Computed values

tetragonal SrC2 in I4/mmm was studied in PBEsol, where its mean electron mass equals 0.46 m_e.
Within PBEsol, MgGeN2 in R-3m (-1.5% biaxial strain in the (0001) plane) is found to have a mean electron mass of 0.39 m_e.
Within SCAN, rock-salt CaS in Fm-3m is found to have a mean electron mass of 0.42 m_e.
cubic BaF2 in Fm-3m (-1.5% uniaxial strain along [110]) was studied in PBE, where its mean electron mass equals 0.48 m_e.
Within GLLB-SC, Sr2ZnN2 in I4/mmm (on the lattice of Ca2ZnN2) (remark: doubtful) is found to have a mean electron mass of 0.76 m_e.
TiSiC2 in R3m, no. 160 was studied in r2SCAN, where its mean electron mass equals 0.74 m_e.
Within r2SCAN, InBN2 in P-4m2, no. 115 is found to have a mean electron mass of 0.18 m_e.
Within PBE, Al3P2As in I-4m2, no. 119 (at the lattice parameters of Ga3P2As) (remark: doubtful) is found to have a mean electron mass of 0.33 m_e.